Calculated properties

Compound & Symmetry & Case & Method & Result \\
\hline
211 MAX phase Ta$_2$AlC & - & at p = 15 GPa & optB88-vdW & DOS within ~0.2 eV of E$_F$ 0.305 states/eV per atom \\
Nb$_2$WCo$_4$Ni & Pmmm, no. 47 & - & TM & DOS within ~0.2 eV of E$_F$ 0.893 states/eV per atom \\
PtIn$_2$SnO$_6$ & R3, no. 146 & - & HSE12 & DOS within ~0.2 eV of E$_F$ 0.236 states/eV per atom \\
Ba$_3$SrAu$_2$O & C2/m, no. 12 & under uniaxial strain of +1% in the [010] direction, other dimensions fixed & vdW-DF-cx & DOS within ~0.2 eV of E$_F$ 0.745 states/eV per atom \\
CsTlRuF$_6$ & F-43m, no. 216 & - & r2SCAN & DOS within ~0.2 eV of E$_F$ 0.911 states/eV per atom; near-E$_F$ spin polarization -100 %; largest on-site spin moment 1.552 μB \\
γ-MoC & P-6m2, no. 187 & under uniaxial strain of -1% in the [1-100] direction & BEEF-vdW & DOS within ~0.2 eV of E$_F$ 0.217 states/eV per atom; mean magnitude of the group velocity on the Fermi surface 5.487 10⁵ m/s; E(ε) − E(0) 1.896 meV atom⁻¹; uniaxial tensile stress (negative in compression) -5.679 GPa \\
MoPt$_3$ & Pm-3m, no. 221 & +0.75% (001) biaxial strain & PBEsol+SOC & DOS within ~0.2 eV of E$_F$ 1.169 states/eV per atom; largest on-site spin moment 1.143 μB; maximum absolute m$_{orb}$ over all atomic sites 0.031 μB \\
alpha-Ta$_2$C & P-3m1, no. 164 & -3% (10-10) biaxial strain & r2SCAN & DOS within ~0.2 eV of E$_F$ 0.211 states/eV per atom; E(ε) − E(0) 45.18 meV atom⁻¹; average in-plane stress (tensile positive) -17.94 GPa \\
Cd$_2$SnS$_2$Te & I4/mmm, no. 139 & - & r2SCAN & DOS within ~0.2 eV of E$_F$ 0.097 states/eV per atom \\
Sc$_4$ZrAg & P4/mmm, no. 123 & - & PBEsol & DOS within ~0.2 eV of E$_F$ 1.470 states/eV per atom; G$_{Hill}$ 32.19 GPa; isotropic Young's modulus in the Voigt–Reuss–Hill (VRH) scheme 83.39 GPa; c$_{11}$ 111.6 GPa; c$_{12}$ 28.76 GPa; c$_{13}$ 58.91 GPa \\
CdGeSe & P3m1, no. 156 & - & r2SCAN+rVV10 & DOS within ~0.2 eV of E$_F$ 0.317 states/eV per atom; mean magnitude of the group velocity on the Fermi surface 6.952 10⁵ m/s \\
Ga$_2$S$_2$Te & R-3m, no. 166 & -3% biaxial strain in (0001), no Poisson relaxation & HSE06+D3(BJ) & DOS within ~0.2 eV of E$_F$ 0.175 states/eV per atom \\
Hf$_5$ZrSe$_3$ & R3, no. 146 & - & HISS & DOS within ~0.2 eV of E$_F$ 0.229 states/eV per atom \\
Ti$_6$Al$_2$PN & C2/m, no. 12 & - & PBEsol & DOS within ~0.2 eV of E$_F$ 0.681 states/eV per atom \\
HgTe & P6$_3$/mmc, no. 194 & at p = 0.5 GPa & PBEsol & DOS within ~0.2 eV of E$_F$ 0.520 states/eV per atom \\
AlB2-type ZrB$_2$ & - & under uniaxial strain of +1% in the [0001] direction & LDA & DOS within ~0.2 eV of E$_F$ 0.104 states/eV per atom; E(ε) − E(0) 1.117 meV atom⁻¹; uniaxial tensile stress (negative in compression) 4.100 GPa \\
Pd$_2$Ge & P6$_3$/mmc, no. 194 & - & PBEsol & DOS within ~0.2 eV of E$_F$ 0.512 states/eV per atom \\
Gd$_2$Cu$_2$AlGa$_5$ & Amm2, no. 38 & - & r2SCAN & DOS within ~0.2 eV of E$_F$ 0.256 states/eV per atom; largest on-site spin moment 7.103 μB \\
SrZrSb & I4/mmm, no. 139 & +2.4% (001) biaxial strain & TM & DOS within ~0.2 eV of E$_F$ 1.063 states/eV per atom; E(ε) − E(0) 9.981 meV atom⁻¹; average in-plane stress (tensile positive) 2.233 GPa \\
η2-AlCu & C2/m & +1.5% biaxial strain in the (001) plane & TPSS & DOS within ~0.2 eV of E$_F$ 0.210 states/eV per atom \\
MoPd4Ag & Pmmm & - & WC & DOS within ~0.2 eV of E$_F$ 0.608 states/eV per atom \\
TaMnCu$_6$ & P4/mmm, no. 123 & - & rVV10 & DOS within ~0.2 eV of E$_F$ 0.537 states/eV per atom; near-E$_F$ spin polarization -11.33 %; largest on-site spin moment 3.388 μB; orbital part of the moment on the most strongly magnetic element 0.004 μB \\
MoP2 & P6/mmm & - & MS2 & DOS within ~0.2 eV of E$_F$ 0.596 states/eV per atom \\
LuIrAl & P-62m, no. 189 & -1.2% (0001) biaxial strain & LDA & DOS within ~0.2 eV of E$_F$ 0.678 states/eV per atom \\